Calculated properties

## amorphous oxide of Ga and Zn in the atomic ratio 2:1, O atom (bonded to 3 Ga; 2.65 Å from the defect) at an O vacancy (charge 0; the missing O was bonded to 2 Ga and 1 Zn; nearest metals Zn at 1.6 Å, Ga at 1.7 Å, Ga at 2.4 Å, Ga at 3.1 Å and Ga at 3.2 Å)
LAK on r2SCAN geometries results
remark: such values missed their lab check; a learned potential made the glass
¹⁷O C_Q: 6.36 MHz

## CdTe, Os on the Cd site, net spin 2 μB at charge 0 and 3 μB at charge -1
HISS + one-dimensional multiphonon theory with HSE06 coupling results
remark: the spin is unsure; a lower electronic state was found; such values missed their lab check badly, and real capture can be far faster
direct multiphonon electron capture cross-section at 300 K, charge state 0: 2.8e-16 cm²

## hydroxylated α-cristobalite SiO$_2$(101) (single silanols, 4.9 OH/nm²), band of the Si-O stretch of O bonded to Al and Si (mixed with the Al-O stretch of O bonded to Al and Si; one mode per cell) at the reacting site before the step Al-O-H* + HfCl4 → Al-O-HfCl3* + HCl (earlier: AlMe3 monomer binds at O-H and loses Me as CH4, then H2O replaces the grafted group's Me with OH, releasing CH4 (twice)), 1.6 nm² cell
DFT-PBEsol results
remark: not checked against measurements; rough, from few k-points
IR intensity per cell summed over both in-plane directions: 240 km/mol

## aqueous Si-N scission with H$_3$PO$_4$ as the etching species (SiF$_3$-N(CH$_3$)SiH$_3$ cluster for SiCN), 3 further explicit waters, etchant at 1 mol/L, associative path
PBE0-D3(BJ)/SMD//B3LYP-D4 results
remark: this method missed its lab check; the change with temperature is unreliable; rough, as its top isn't a saddle; ωB97M-V's Si-N barriers are far below those from measured etch rates
log10(k$_{Eyring}$/s⁻¹) per bond at 80 °C with 1 mol/L etchant: 5.4
log10(k$_{Eyring}$/s⁻¹) per bond at 160 °C with 1 mol/L etchant: 4.9